First-principles data

When C15H13KN2OS2 (space group P-1, #2) is calculated with r2SCAN+rVV10, the shear modulus G is 4.5 GPa, the elastic modulus (E) is 12.2 GPa, the Poisson ratio (ν) is 0.34, the crystallographic density Dx is 1.54 g/cm³, the incompressibility K is 11.7 GPa and the universal anisotropy is 9.5.